Calculated properties

bixbyite In2O3, Si–O defect pair (Si_In–O_i), charge 0, spin 1/2, on the In site with 6 O at a mean 2.19 Å, about C1 symmetry, nucleus: In with 6 O at 2.07 to 2.28 Å, 2.07 Å from the atom with the most spin by HSE (remark: this charge is never the stable one; the isotropic part lacks core polarization) -> ¹¹⁵In hyperfine A-tensor eigenvalue with the smallest absolute value -98.4 MHz, A(¹¹⁵In) principal value (second largest in magnitude) -98.9 MHz, largest-magnitude principal value of the ¹¹⁵In hyperfine tensor -106 MHz
InGaZnO4 in P2/m, Al on Zn's site next to a vacancy of In, Ga and Zn ordered in rows, charge -1, spin 1/2, on the In site with 6 O at a mean 2.19 Å, about Cs symmetry, nucleus: In with 6 O at 2.10 to 2.28 Å, 2.22 Å from the atom with the most spin, mean of 2 alike by HSE (remark: the isotropic part lacks core polarization) -> ¹¹⁵In hyperfine A-tensor eigenvalue with the smallest absolute value -76.2 MHz, A(¹¹⁵In) principal value (second largest in magnitude) -77.2 MHz, largest-magnitude principal value of the ¹¹⁵In hyperfine tensor -83.1 MHz